Computed values

- CdBe2HgSe4 (I-42m): mTASK electron effective mass m* 0.21 m_0